Task: estimate the r2SCAN result for tetragonal Al1 Cu1 Zr6 in #139.
Answer: interband ε2 (0.5 eV) 64, interband ε2 (0.75 eV) 44, interband ε2 (1 eV) 34, interband ε2 (1.25 eV) 35, interband ε2 (1.5 eV) 32 and interband ε2 (2 eV) 19

Q: What does r2SCAN give for rhombohedral Ni5 Sr2 Zn12 in #166?
A: The interband ε2 (3 eV) is 13 and the interband ε2 (5 eV) is 5.4.